Calculated properties

C_O in tin sesquioxide (R-3) (in the growth limit that most favours this defect) was studied in r2SCAN+rVV10 with HSE06 band edges, where its ΔE_f(q = -1) with the Fermi energy at the VBM equals 5.36 eV and its ΔE_f(q = -2) with the Fermi energy at the VBM equals 7.04 eV.

N_O in silver indium tungstate (P2/c) (4g site at (0.38, 0.12, 0.9), under growth conditions most favorable to the defect) was studied in r2SCAN with HSE06 band edges, where its ΔE_f(q = +1) with the Fermi energy at the VBM equals 4.04 eV, its ΔE_f(q = 0) with the Fermi energy at the VBM equals 4.46 eV and its ΔE_f(q = -1) with the Fermi energy at the VBM equals 5.29 eV.

Siᵢ in thortveitite (scandium disilicate) (C2/m) was studied in r2SCAN with HSE06 band edges (remark: further charges may be stable), where its N_unpaired (q = +4) equals 0.00, its N_unpaired (q = +2) equals 0.00, its N_unpaired (q = +1) equals 1 and its N_unpaired (q = 0) equals 0.00.

Within r2SCAN with HSE06 band edges, Nᵢ in yttrium carbodiimide (C2/m) (assuming phase equilibrium with the bulk decomposition products) is found to have a formation energy with the Fermi level at midgap of 4.09 eV.

C₈H₁₂Li₂N₂O₁₃(10-1) surface (P2₁/m) (terminated by O over 2 H) was studied in r2SCAN+rVV10, where its theoretical band gap at the surface equals 2.66 eV.

In7 Te10(10-11) surface (R32) (terminated by InTe₁.₅ (out of In₂Te₂) over Te, from the bulk band edges) was studied in r2SCAN+rVV10, where its ionization potential equals 5.47 eV.

Within HSE06, Oᵢ in bismuth oxyiodate (Pca2₁) is found to have a (2+/+) defect level above the top of the valence band of 0.61 eV, a (2+/+) defect level below the bottom of the conduction band of 2.93 eV, a (+/0) defect level above the top of the valence band of 1.09 eV, a (+/0) defect level below the bottom of the conduction band of 2.46 eV, a (0/2−) defect level above the top of the valence band of 1.80 eV and a (0/2−) defect level below the bottom of the conduction band of 1.74 eV.

Within r2SCAN, the (100) surface of Mn3Si (Pmmn) (ending in Mn3Si over Mn3Si) is found to have a sphere-integrated magnetisation of the outermost manganese atoms of 3.58 μ_B.